crystal & space group & theory & calculated band gap [eV] \\
\hline
CsCu$_{2}$CoBr$_{8}$ & P$\bar{1}$ & HSE & 0.00 \\